solid Fe(C20H28) (C20H28 has SMILES CC(C)(C)C([c-]1cccc1)C([c-]1cccc1)C(C)(C)C), molecular crystal, space group C2, 3 formula units per primitive cell, an ordered model of a disordered crystal by rev-vdW-DF2 (remark: this method missed its lab check on differences between like compounds; this functional's sublimation energies depend on the pseudopotentials) → static energy of sublimation ΔE_sub, phonons and molecular vibrations excluded 113.6 kJ mol⁻¹, heat of sublimation at 298 K (approximated as static energy − 2RT) 108.7 kJ mol⁻¹, ΔE (crystal → unrelaxed gas-phase molecules) 115.2 kJ mol⁻¹, energy change upon gas-phase geometry optimization of a molecule extracted from the crystal -1.5 kJ mol⁻¹